| crystal | space group | system | theory | remark | result |
|---|---|---|---|---|---|
| substitutional F on the O site in amorphous Ga-Zn-O (Ga:Zn = 5:1) | - | in place of an O atom that had three Ga neighbors at 1.82, 1.84 and 1.95 Å, Fermi level at the bottom of the conduction band, with 1/2 F2 and 1/2 O2 as references | HSE06 hybrid DFT | a learned potential made the glass; not checked against measurements; one site in one model; may include the glass's own relaxation | defect formation energy E^f[X^q] for q = +1 0.56 eV |
| halfway point of 1/6[11-2] slip on the (111) plane in random fcc Ag0.25Au0.75 | - | segregation not included | r2SCAN meta-GGA | not checked against measurements | gamma-surface energy (GSFE) 89.0 mJ/m² |
| Mn + W system (two neutral atoms in free space) | - | lowest-lying state found, measured from the free-atom dissociation limit | scalar-relativistic CCSD(T) | not checked against measurements | E_int at R = 0.9 Å 210.9 eV |
| gas-phase reaction Ir(acac)3 + H2 → IrH(acac)2 + Hacac | - | acac: acetylacetonato | transition-state theory on ωB97M(2)//PBE0-D3(BJ) | not checked against measurements; oxidative addition wasn't searched | log10 of the effective first-order rate constant in s⁻¹ for 100 Pa of coreactant at 200 °C -14.4; log10 of the effective first-order rate constant in s⁻¹ for 100 Pa of coreactant at 300 °C -10.9; log10 of the effective first-order rate constant in s⁻¹ for 100 Pa of coreactant at 400 °C -8.5 |
| Ta2Be17 | R-3m, no. 166 | r2SCAN-relaxed structure | LAK | - | G/A (ballistic) across (0001) 0.501 ×10¹⁵ S/m²; G/A (ballistic) across (10-10) 0.465 ×10¹⁵ S/m²; G/A (ballistic) across (11-20) 0.462 ×10¹⁵ S/m²; G/A (ballistic) across (10-11) 0.479 ×10¹⁵ S/m² |
| organosilicate glass (SiCOH) with CH3/Si = 2/3 (Si27C18O45H54 model) | - | reaction Si-O + H2S → Si-SH + H-O of one molecule with one Si-O bond, attack at the Si of one SiO3C1 unit, 1.63 Å bond picked for low saddle-point energy, leaving O shared by 2 Si with a bridging angle of 140° | r2SCAN+rVV10 | this method missed its lab check on reaction energies; the glass is a bond-switching model | overall reaction energy from the free gas molecule and guest-free glass to the product (negative if downhill) 0.15 eV |
| Si(100)-(2×1):H with one H per dimer atom | - | etch step (*Si)2(*SiH)SiF + HF(g) → (*Si)(*SiH)SiF2 + *SiH (HF breaking the Si-Si back bond; biaxially strained by -2%), in-plane cell area of 1.14 nm² | r2SCAN+rVV10 | not checked against measurements | adsorption energy E_ads before reaction (negative = exothermic) -0.39 eV; product energy relative to the separated reactants -0.79 eV |
| gas-phase reaction P(NMe2)3 + HF → PF(NMe2)2 + HNMe2 | - | - | ωB97M-V//PBE0-D3(BJ) | not checked against measurements | 298 K reaction enthalpy -52.3 kJ/mol; ΔG_rxn at 298 K and 1 bar -65 kJ/mol; ΔG_rxn at 500 K and 1 bar -74 kJ/mol; ΔG_rxn at 700 K and 1 bar -82 kJ/mol |
| a single Mo adatom on Ru(0001) with W in a quarter of its top layer | - | - | transition-state theory on r2SCAN+rVV10 | not checked against measurements; the added element's arrangement is assumed | hop frequency per pathway in the easiest direction at 25 °C 0.00088 s⁻¹; hop frequency per pathway in the easiest direction at 100 °C 1.2 s⁻¹; hop frequency per pathway in the easiest direction at 250 °C 4400 s⁻¹; hop frequency per pathway in the easiest direction at 400 °C 420000 s⁻¹ |
| CNH2(ads) → CNH(ads) + H(ads) on the W(110) surface | - | - | rev-vdW-DF2 | this method missed its lab check | forward activation barrier from the adsorbed reactant 1.18 eV |
| rocksalt MgO with 4 Mg replaced by Be in a supercell of 16 formula units | - | one quasi-random cell, (001) film at -2% biaxial strain, space group P1, pseudocubic axes a ≤ b, single domain at 0 K and fixed strain | r2SCAN+rVV10 with PBEsol's Born charges and ε∞ | not checked against measurements; r2SCAN+rVV10 misses the rise in permittivity seen in real (Be,Mg)O films | out-of-plane dielectric constant between fields of ±1 MV/cm 11.8; electric-field-induced polarisation normal to the film plane at 1 MV/cm 0.96 μC cm⁻²; capacitive energy density at 1 MV/cm (E ⊥ film plane) 0.48 J/cm³ |
| Ga(OH)2(H2O)-AsH2 + Cl2 reaction in water (Ga–As bond oxidation, cluster model of GaAs) | - | 3 further explicit waters, etchant at 1 mol/L | ωB97M-V/C-PCM//B3LYP-D4 | this method missed its lab check; includes the metal's uptake of water; the metal may hold too few waters | ΔG_RC relative to isolated reactants (T = 25 °C) -0.5 kJ/mol; ΔG_PC relative to isolated reactants (T = 25 °C) -290.9 kJ/mol |
| Si vacancy with added 2 H near the interface of SiO2 on Si(001) (model 3) | - | 3.4 angstroms inside the silicon from interface 1 | HSE06 hybrid DFT | one site in one model; includes a wider rearrangement of the stack; this method missed its lab check | +2/0 trap level above the silicon valence band edge 0.01 eV |
| lone yttrium atom on a free-standing one-layer h-BN membrane with a 21.8° pentagon/heptagon tilt grain boundary of the B-B bonded type | - | transition state for permeation through the layer | r2SCAN+rVV10 | - | energy required to deform the sheet 11.48 eV |
| gaseous SnF2Cl2 | - | name: dichlorodifluorotin | binary-encounter-Bethe (BEB) theory on Hartree-Fock orbitals with an ωB97M-V threshold | not checked against measurements | electron energy at the peak of the ionisation cross section 86 eV |
| organosilicate glass (SiCOH) with 25% of its bridges as Si-CH2-Si (Si32C16O48H32 model) | - | reaction Si-O + NH3 → Si-NH2 + H-O of one molecule with one Si-O bond, average of 3 typical bonds | r2SCAN+rVV10 | barely checked against measurements; the glass is a bond-switching model; probably about 0.2 eV too low, to judge by coupled cluster on molecules | relative TS energy ΔE_TS (w.r.t. the gas-phase reactant and guest-free glass) 1.99 eV; barrier height from the molecule's lowest-energy configuration adjacent to the bond 2.19 eV |